{"compound": "ThAg2K2S4", "space_group": "C2/m", "method": "r2SCAN+rVV10", "n-type DOS effective mass [m₀]": 0.78, "CB effective density of states at 300 K [cm⁻³]": 1.7e+19, "energy separation to the next conduction band [eV]": 0.34, "hole effective mass [m₀]": 1.1, "hole density-of-states effective mass [m₀]": 2.2, "valence-band effective DOS at 300 K [cm⁻³]": 8e+19}
{"compound": "CrVMo2O6", "space_group": "R3", "method": "r2SCAN+U", "n-type DOS effective mass [m₀]": 20, "CB effective density of states at 300 K [cm⁻³]": 2.3e+21, "gap to the next-higher conduction band in the same spin channel [eV]": 0.87, "hole effective mass [m₀]": 6.5, "hole density-of-states effective mass [m₀]": 15, "valence-band effective DOS at 300 K [cm⁻³]": 1.4e+21}
{"compound": "C5H5Br2N3", "space_group": "Pbcn", "method": "r2SCAN+rVV10", "n-type DOS effective mass [m₀]": 4.8, "CB effective density of states at 300 K [cm⁻³]": 2.7e+20, "energy separation to the next conduction band [eV]": 0.00, "hole effective mass [m₀]": 2.9, "hole density-of-states effective mass [m₀]": 6.1, "valence-band effective DOS at 300 K [cm⁻³]": 3.7e+20}
{"compound": "BeTe", "space_group": "R-3m", "method": "r2SCAN+rVV10", "n-type DOS effective mass [m₀]": 1.3, "CB effective density of states at 300 K [cm⁻³]": 3.8e+19, "energy separation to the next conduction band [eV]": 0.36, "hole effective mass [m₀]": 0.51, "hole density-of-states effective mass [m₀]": 1.5, "valence-band effective DOS at 300 K [cm⁻³]": 4.6e+19}
{"compound": "K2MgF4", "space_group": "I4/mmm", "method": "r2SCAN meta-GGA", "n-type DOS effective mass [m₀]": 0.57, "CB effective density of states at 300 K [cm⁻³]": 1.1e+19, "energy separation to the next conduction band [eV]": 2.40, "hole effective mass [m₀]": 9.1, "hole density-of-states effective mass [m₀]": 11, "valence-band effective DOS at 300 K [cm⁻³]": 9e+20}
{"compound": "Ga2RaBr8", "space_group": "C2/m", "method": "r2SCAN+rVV10", "n-type DOS effective mass [m₀]": 0.39, "CB effective density of states at 300 K [cm⁻³]": 6.1e+18, "energy separation to the next conduction band [eV]": 0.56, "hole effective mass [m₀]": 1.8, "hole density-of-states effective mass [m₀]": 3.0, "valence-band effective DOS at 300 K [cm⁻³]": 1.3e+20}
{"compound": "C30H24CuN6O10S2", "space_group": "P-1", "method": "r2SCAN+rVV10", "n-type DOS effective mass [m₀]": 15, "CB effective density of states at 300 K [cm⁻³]": 1.4e+21, "gap to the next-higher conduction band in the same spin channel [eV]": 0.02, "energy offset to the CBM of the other spin channel [eV]": 0.00, "hole effective mass [m₀]": 23, "hole density-of-states effective mass [m₀]": 8.4}
{"compound": "CuBr", "space_group": "P63/mmc", "expt.": "CuBr (F-43m): hole mass 1.4 m_e (weighted average)", "method": "r2SCAN meta-GGA", "n-type DOS effective mass [m₀]": 0.22, "CB effective density of states at 300 K [cm⁻³]": 2.6e+18, "energy separation to the next conduction band [eV]": 2.01, "hole effective mass [m₀]": 1.2, "hole density-of-states effective mass [m₀]": 4.3, "valence-band effective DOS at 300 K [cm⁻³]": 2.2e+20}
{"compound": "CaBr4", "space_group": "P-1", "method": "r2SCAN+rVV10", "n-type DOS effective mass [m₀]": 4.4, "CB effective density of states at 300 K [cm⁻³]": 2.3e+20, "energy separation to the next conduction band [eV]": 0.14, "hole effective mass [m₀]": 1.5, "hole density-of-states effective mass [m₀]": 2.2, "valence-band effective DOS at 300 K [cm⁻³]": 8.4e+19}
{"compound": "C10H21ClN2O", "space_group": "P21", "method": "r2SCAN+rVV10", "n-type DOS effective mass [m₀]": 11, "CB effective density of states at 300 K [cm⁻³]": 8.8e+20, "energy separation to the next conduction band [eV]": 0.00, "hole effective mass [m₀]": 3.9, "hole density-of-states effective mass [m₀]": 5.0, "valence-band effective DOS at 300 K [cm⁻³]": 2.8e+20}
{"compound": "Bi2AlNaK2", "space_group": "Ibam", "method": "r2SCAN+rVV10", "n-type DOS effective mass [m₀]": 0.11, "CB effective density of states at 300 K [cm⁻³]": 9.1e+17, "energy separation to the next conduction band [eV]": 0.55, "hole effective mass [m₀]": 1.5, "hole density-of-states effective mass [m₀]": 4.7, "valence-band effective DOS at 300 K [cm⁻³]": 2.5e+20}
{"compound": "Cu3B6O12·H2O", "space_group": "Fdd2", "method": "r2SCAN meta-GGA", "n-type DOS effective mass [m₀]": 22, "CB effective density of states at 300 K [cm⁻³]": 2.6e+21, "gap to the next-higher conduction band in the same spin channel [eV]": 0.21, "energy offset to the CBM of the other spin channel [eV]": 0.01, "hole effective mass [m₀]": 8.4, "hole density-of-states effective mass [m₀]": 6.1}